Calculated properties

We ran HSE06//r2SCAN+rVV10 on the removal of one surface atom as AlF3(g) on initially bare α-Al2O3(0001), after adsorbing 10.2 HF per nm² (1.37 nm² cell) (remark: not checked against measurements; a rebuilt layer, which a real surface needn't reach; an upper bound) and found that its energy required for removal at the least strongly held site found, any ligands being taken from the surface is 2.92 eV.
We ran RPBE//r2SCAN+rVV10 on the removal of one surface atom as Mo(g) on clean Mo(110) surface after uptake of 10.7 F atoms/nm² (0.84 nm² cell) (remark: not checked against measurements; an upper bound) and found that its energy required for removal at the least strongly held site found, any ligands being taken from the surface is 5.99 eV.
When the removal of one surface atom as YCl3(g) on HCl/Y2O3(111) (bixbyite phase, coverage 3.1 nm⁻², clean starting surface) (1.94 nm² cell) is calculated with HSE06//r2SCAN+rVV10 (remark: not checked against measurements; a rebuilt layer, which a real surface needn't reach; an upper bound), the energy required for removal at the least strongly held site found, any ligands being taken from the surface is 6.57 eV.
When the removal of one surface atom as SiCl(g) on half-OH, half-H terminated Si(100)-(2×1) surface (one of each per dimer, every OH on the same side of the row) with Cl in place of 2.5 OH per nm² (1.18 nm² cell) is calculated with r2SCAN+rVV10 (remark: not checked against measurements; an upper bound), the energy required for removal at the least strongly held site found, any ligands being taken from the surface is 6.23 eV.